Simulation summary

With the Bethe-Salpeter equation (on r2SCAN's bands), we obtain for orthorhombic RbAlSiO₄ [Pna2₁] a BSE binding energy of the lowest singlet exciton of 0.968 eV, an E(S1) − E(T1) of 122.1 meV, a polarization-maximized oscillator strength of the lowest bright excitonic transition of 0.473 per nm³, a total oscillator strength of the first bright excitonic transition of 0.16 per nm³, an E(first non-dark singlet) − E(S1) of 503 meV and an energy offset ΔE of the lowest optically bright exciton from the lowest singlet state of 503 meV.

With the Bethe-Salpeter equation (on r2SCAN's bands), we obtain for α-bismuth oxide [P2₁/c] a BSE binding energy of the lowest singlet exciton of 0.257 eV, an energy offset ΔE of the lowest optically bright exciton from the lowest singlet state of 0.000 meV and an E(first non-dark singlet) − E(S1) of 0.000 meV.